DFT results

1T-niobium diselenide, +1.2% [11-20] uniaxial strain by HSE06+D3(BJ) -> density of states within about 0.2 eV of the Fermi energy 0.432 states/eV per atom, Fermi velocity averaged over the Fermi surface 6.272 10⁵ m/s, strain energy per atom 1.325 meV/atom, tension-positive uniaxial stress 1.750 GPa
VSCl (No. 12) by rev-vdW-DF2+SOC -> density of states within about 0.2 eV of the Fermi energy 0.681 states/eV per atom
Zr4C2PO (No. 166) by PBEsol -> density of states within about 0.2 eV of the Fermi energy 0.336 states/eV per atom
Sn4GeSi3 (No. 8), (001) in-plane biaxial strain of -0.8% by PBEsol -> density of states within about 0.2 eV of the Fermi energy 0.059 states/eV per atom, strain energy per atom 1.289 meV/atom, mean biaxial stress (tension positive) -0.868 GPa
B2 NiMn (Pm-3m), +2% uniaxial strain along [001], other dimensions held by v2-sregTM -> density of states within about 0.2 eV of the Fermi energy 0.731 states/eV per atom, Fermi velocity averaged over the Fermi surface 3.242 10⁵ m/s, spin polarisation of the electronic states near the Fermi level -58.35 %, highest spin moment of any atom 3.563 μ_B
Ti5Pt4Al (No. 123) by HSE06 -> density of states within about 0.2 eV of the Fermi energy 0.745 states/eV per atom
Ti3PtSi4 (No. 6), +0.75% [001] uniaxial strain by PBEsol -> density of states within about 0.2 eV of the Fermi energy 0.635 states/eV per atom, strain energy per atom 0.181 meV/atom, tension-positive uniaxial stress 0.681 GPa
CsNbCl3 (P63/mmc), on the lattice of CsVCl3 by HLE17 (remark: doubtful: a missing or small moment may come from starting with too little spin, or none) -> density of states within about 0.2 eV of the Fermi energy 1.597 states/eV per atom
Pt5Zn3 (No. 65), -1% [001] uniaxial strain by PBEsol -> density of states within about 0.2 eV of the Fermi energy 0.553 states/eV per atom, strain energy per atom 0.645 meV/atom, tension-positive uniaxial stress -1.329 GPa
Y4Ag2ZnGa (No. 166), +3.38% shear deformation between [1-100] and [11-20] by PBEsol -> density of states within about 0.2 eV of the Fermi energy 0.929 states/eV per atom, strain energy per atom 2.467 meV/atom, τ_shear 1.061 GPa
BaMn3O4 (Cmmm), on the lattice of BaCu3O4 by r2SCAN -> density of states within about 0.2 eV of the Fermi energy 0.355 states/eV per atom, spin polarisation of the electronic states near the Fermi level -28.88 %, highest spin moment of any atom 3.811 μ_B
tin(IV) selenide (No. 194) by rVV10 (remark: doubtful) -> density of states within about 0.2 eV of the Fermi energy 0.316 states/eV per atom, energy relative to the I4/mcm phase 115.6 meV/atom
CoNi7 (No. 225), (001) in-plane biaxial strain of -1% by MVS -> density of states within about 0.2 eV of the Fermi energy 1.383 states/eV per atom, spin polarisation of the electronic states near the Fermi level -83.56 %, highest spin moment of any atom 1.940 μ_B
PuCo2 (No. 227) by optPBE-vdW -> density of states within about 0.2 eV of the Fermi energy 3.055 states/eV per atom, highest spin moment of any atom 0.000 μ_B
BaCaCo2Si2 (No. 99) by PBEsol -> density of states within about 0.2 eV of the Fermi energy 0.585 states/eV per atom
IrCu5 (R32), -1.5% biaxial strain in the (10-10) plane by HSE06 -> density of states within about 0.2 eV of the Fermi energy 0.290 states/eV per atom, strain energy per atom 4.026 meV/atom, mean biaxial stress (tension positive) -3.401 GPa